First-principles data

Compound; Symmetry; System; Theory; Remark; Result
C18H8N4O2; C2/m, No. 12; at 1 gigapascals; HSE06+D3; doubtful; hole mass (harmonic mean over directions) 1.729 m_e
Lu2CuN3; Immm, No. 71; -; PBEsol+U; -; calculated band gap 0.00 eV